[HSE06 on r2SCAN geometries] InGaZnO4 in a low-density amorphous state at 5.24 g/cm³, O atom (bonded to 2 In, 1 Ga and 1 Zn; to 2 In and 2 Zn without the defect; 2.02 Å from the defect) at an O vacancy holding one H (charge +1; as H on metal; the missing O was bonded to 2 In and 1 Ga; nearest metals In at 2.0 Å, Ga at 2.0 Å, In at 2.1 Å, Ga at 3.0 Å and In at 3.5 Å) (remark: such values missed their lab check; a learned potential made the glass): quadrupole coupling C_Q of ¹⁷O = 2.73 MHz
[LAK on r2SCAN geometries] amorphous oxide of Ga and Zn in the atomic ratio 1:1, O atom (bonded to 2 Ga; to 2 Ga and 1 Zn without the defect; 3.57 Å from the defect) at interstitial H (charge -1; as a hydroxyl; nearest metals Ga at 2.3 Å, Zn at 2.5 Å, Zn at 2.8 Å, Zn at 2.9 Å and Zn at 3.0 Å) (remark: such values missed their lab check; a learned potential made the glass; metals trap two of the electrons, and in HSE06 such forms are almost never as stable as charge +1; includes a lasting rearrangement of the glass): quadrupole coupling C_Q of ¹⁷O = 4.11 MHz
[LAK on r2SCAN geometries] amorphous mixed oxide of indium, gallium and zinc in the atomic proportions 2:3:1, O atom (bonded to 2 In and 2 Ga at 1.85 to 2.28 Å), melt-quench model no. 2, without defects (remark: such values missed their lab check; a learned potential made the glass; the sign means little, as η is near 1): quadrupole coupling C_Q of ¹⁷O = 2.22 MHz
[r²SCAN] amorphous mixed oxide of indium, gallium and zinc in the atomic proportions 1:1:2, O atom (bonded to 1 In and 2 Ga; 3.69 Å from the defect) at interstitial H (charge -1; as a hydroxyl; nearest metals Ga at 2.4 Å, In at 2.6 Å, Zn at 2.9 Å, Ga at 3.1 Å and Ga at 3.3 Å) (remark: such values missed their lab check; a learned potential made the glass; metals trap two of the electrons, and in HSE06 such forms are almost never as stable as charge +1; includes a lasting rearrangement of the glass): quadrupole coupling C_Q of ¹⁷O = 5.98 MHz, field-gradient asymmetry η = 0.41